Computed values

GaN, (Fe_Ga–Ca_Ga) defect complex, charge +1, spin 5/2, about Cs symmetry, nucleus: Fe with 4 N at 1.83 to 1.94 Å, part of the defect and with the most spin by DD-PBE0 on HSE06 geometries (remark: transition-metal guests' couplings missed their lab check; the ground state is unsure; the orbital term is left out, and may be large) -> isotropic ⁵⁷Fe hyperfine coupling a -10.6 MHz, axial ⁵⁷Fe hyperfine coupling b (A∥ = a + 2b) -1.29 MHz
AlN, point defect Fe_Al, charge -1, spin 2, about Cs symmetry, nucleus: Fe with 4 N at 2.02 to 2.08 Å, part of the defect and with the most spin by DFT-HSE06 (remark: transition-metal guests' couplings missed their lab check; the orbital term is left out, and may be large) -> isotropic ⁵⁷Fe hyperfine coupling a -14.1 MHz, axial ⁵⁷Fe hyperfine coupling b (A∥ = a + 2b) 5.75 MHz
β-Ga2O3, (Hf_Ga–Fe_Ga) defect complex, charge +1, spin 5/2, on the Ga site with 6 O at a mean 2.00 Å and the Ga site with 6 O at a mean 2.00 Å, about C1 symmetry, nucleus: Fe with 6 O at 1.92 to 2.18 Å, part of the defect and with the most spin by r²SCAN on HSE06 geometries (remark: transition-metal guests' couplings missed their lab check; the orbital term is left out, and may be large) -> isotropic ⁵⁷Fe hyperfine coupling a -16.7 MHz, axial ⁵⁷Fe hyperfine coupling b (A∥ = a + 2b) 0.12 MHz
Ge, point defect Fe_Ge, at the measured lattice, charge -2, spin 2, about D2d symmetry, nucleus: Fe with 4 Ge at 2.40 Å, part of the defect and with the most spin by DD-PBE0 on HSE06 geometries (remark: transition-metal guests' couplings missed their lab check; the orbital term is left out, and may be large) -> isotropic ⁵⁷Fe hyperfine coupling a -4.87 MHz, axial ⁵⁷Fe hyperfine coupling b (A∥ = a + 2b) -3.88 MHz
cubic Y2O3 [Ia-3, No. 206], point defect Fe_Y, charge 0, spin 5/2, on the Y site with 6 O at a mean 2.28 Å, about S6 symmetry, nucleus: Fe with 6 O at 2.12 to 2.13 Å, part of the defect and with the most spin by DD-PBE0 on HSE06 geometries (remark: transition-metal guests' couplings missed their lab check; the orbital term is left out, and may be large) -> isotropic ⁵⁷Fe hyperfine coupling a -21.4 MHz, axial ⁵⁷Fe hyperfine coupling b (A∥ = a + 2b) -0.05 MHz
m-ZrO2, point defect Fe_Zr, charge -2, spin 2, about C1 symmetry, nucleus: Fe with 6 O at 2.09 to 2.34 Å, part of the defect and with the most spin by PBEsol on HSE06 geometries (remark: transition-metal guests' couplings missed their lab check; the orbital term is left out, and may be large) -> isotropic ⁵⁷Fe hyperfine coupling a -18.5 MHz, axial ⁵⁷Fe hyperfine coupling b (A∥ = a + 2b) 5.22 MHz
A-La2O3, point defect Fe_La, charge +1, spin 3, about Cs symmetry, nucleus: Fe with 4 O at 1.90 to 1.92 Å, part of the defect and with the most spin by DD-PBE0 on HSE06 geometries (remark: transition-metal guests' couplings missed their lab check; the orbital term is left out, and may be large) -> isotropic ⁵⁷Fe hyperfine coupling a -13.6 MHz, axial ⁵⁷Fe hyperfine coupling b (A∥ = a + 2b) -0.01 MHz